Computed values

LaSb3Se6 (P21/m); r²SCAN+rVV10; volume 28.8 A^3/atom
LiCu7Ga8O16 (P1); r2SCAN meta-GGA; formation energy per atom -1.45 eV per atom
marcasite-type NiSe2 (010) (Pnnm); RPBE (remark: on (010), next to Ni); RPBE activation energy for CH4 dissociation from the gas phase 2.27 eV; CH4 dissociation TS energy (RPBE) 2.27 eV
Fe6Ge5 (C2/m); r²SCAN+rVV10; elongation of the crystal's equilibrium form 1.08; flatness of the crystal's equilibrium form 1.078; fraction of the Wulff shape covered by the predominant {hkl} family 21 %; Wulff-averaged surface energy 1.55 J/m2; formation energy of a 5 nm nanoparticle 0.179 eV per atom; equilibrium crystal shape (ECS) sphericity Ψ 0.95
Sc2Pd (Fd-3m), (111) surface; the study of adsorption in BEEF-vdW (on RPBE's structures); BEEF-vdW ensemble uncertainty in the O adsorption energy 0.38 eV; standard deviation σ_BEEF of the binding energy of adsorbed CO 0.25 eV; BEEF-vdW ensemble spread of the difference between the O* and CO* binding energies 0.36 eV
BiSc2O2 (I4/mmm); DFT (PBEsol); magnetization M 0.00 Bohr magnetons per atom
PbPd7Sb16Sm8 (I-4m2); r2SCAN meta-GGA; density 8.67 g/cc; energy above the lowest-energy combination of other phases 74 meV/atom; density of states at the Fermi energy 0.47 per eV per atom
Bi7InGe6O24 (R3); r²SCANh; formation energy per atom -1.59 eV per atom
O8Zn2Zr3 (10-13) (P63mc); r2SCAN meta-GGA; surface energy γ 0.98 J/m2
MgZr2 (R-3m), (0001) surface; r2SCAN meta-GGA (remark: on the Zr side of (0001), next to Zr); DFT-r2SCAN reaction barrier for H2O dissociation from the adsorbed molecular precursor 0.14 eV; final-state energy for H2O dissociation onto adjacent sites (r2SCAN) -3.93 eV; ETS for H2O dissociation in r2SCAN -0.676 eV
Cu9LaLi2 (P4/mbm); r2SCAN meta-GGA; calculated band gap Eg 0.00 eV
ordered Zr0.5Ti0.5Te2 (001) (P2/m); r²SCAN+D4; E_vac − EF 5.02 eV
La2OY2 (P4/mmm); r2SCAN meta-GGA; bulk elastic modulus 54 GPa
C6Hf5Nb (C2/m); r2SCAN meta-GGA; density 11.95 g/cc; energy above the lowest-energy combination of other phases -4 meV/atom; cohesive energy Ec 8.02 eV per atom; density of states at the Fermi energy 0.16 per eV per atom
AsSi36Ti18 (Cm), no spin; r2SCAN meta-GGA; volume 14.4 A^3/atom
MgPd9Ta2 (I4/mmm); r2SCAN meta-GGA; formation energy per atom -0.48 eV per atom
Co3Si5Zr2 (011) (Ibam); r2SCAN meta-GGA; surface energy γ 2.05 J/m2
La2Pt4B (P21/m); r2SCAN meta-GGA; formation energy per atom -1.06 eV per atom
Bi2O7Si2 (C2/m), oxygen interstitial; the study of a defect (r²SCAN, against HSE06's band edges); energy of formation of the defect with the Fermi energy at the gap centre, in the growth limit that favours it 0.94 eV; energy to form the interstitial from its elemental reservoir at a mid-gap Fermi level -0.16 eV
CaCu4Sn2 (I4/mcm); r2SCAN meta-GGA; volume 17.8 A^3/atom
AlCuHg2Se4 (102) (I-42m), against: water; HSE06, as a correction to r²SCAN+rVV10; ionization energy (HSE06) 5.77 eV; HSE06 electron affinity 4.90 eV
BN4Zr5 (I4/m); r2SCAN meta-GGA; elongation of the crystal's equilibrium form 1.02; flatness of the crystal's equilibrium form 1; Wulff-averaged surface energy 1.62 J/m2; formation energy of a 5 nm nanoparticle -1.534 eV per atom; equilibrium crystal shape (ECS) sphericity Ψ 0.82
Ca2O7V2 (P-1), fluorine interstitial; r2SCAN meta-GGA; binding energy Eb of one inserted F atom 0.76 eV; volume change on inserting one F atom -1.2 Å³; net spin moment change of the simulation cell after inserting one fluorine atom 1 Bohr magnetons
AsHfZr (Pnma); r2SCAN meta-GGA; meta-GGA (r2SCAN) adsorption energy for *H -1.35 eV; *OH adsorption energy ΔE from r2SCAN -2.584 eV; ΔE(H*) − ΔE(OH*) computed with r2SCAN 1.24 eV